Calculated properties

Compound, Case, Method, Remark, "S 2p3/2 binding energy (referenced to the Fermi level, calibrated to one measured line) [eV]"
clean W(110) surface, "S atom (bonded to 4 W of the surface) of reacted SF4 (split into S (on W) and 4 × F (on W)), coverage 0.88 × 10¹⁴ cm⁻²", RPBE ΔSCF on r²SCAN+rVV10 geometries, "its lab check passed, but had no case like this; other products may be lower", 161.98